First-principles data

crystal, case, functional, remark, result
2H-MoS2 (P63/mmc) with Sb on 1% of the S sites (3.7×10²⁰ cm⁻³), "bulk layered crystal, periodic array of neutral dopants, at the undoped r2SCAN+rVV10 lattice, no spin-orbit coupling", LAK on r2SCAN+rVV10 geometries, not checked against measurements, energy of the K conduction-band valley above the conduction-band minimum (undoped host) 0.038 eV; doping-induced change in the energy of the K electron valley above the conduction band edge 0.019 eV
tantalum-doped 2H-MoTe2 (P63/mmc) at a doping level of 5.4×10²⁰ atoms/cm³ (4.17% Mo-site substitution), "bulk layered host at its undoped r2SCAN+rVV10 lattice constants, regularly spaced neutral dopants, without spin-orbit effects", HSE06 on r2SCAN+rVV10 geometries, not checked against measurements, energy of the K conduction-band valley above the conduction-band minimum (undoped host) 0.176 eV; doping-induced change in the energy of the K electron valley above the conduction band edge 0.009 eV; energy separation of the K valence valley below the VBM in the pristine host 0.052 eV; change on doping in the depth of the valence valley at K below the valence band edge -0.037 eV
2H-MoS2 (P63/mmc) with Se on 2.08% of the S sites (7.7×10²⁰ cm⁻³), "bulk layered crystal, periodic array of neutral dopants, at the undoped r2SCAN+rVV10 lattice, no spin-orbit coupling", LAK on r2SCAN+rVV10 geometries, not checked against measurements, energy of the K conduction-band valley above the conduction-band minimum (undoped host) 0.039 eV; doping-induced change in the energy of the K electron valley above the conduction band edge 0.021 eV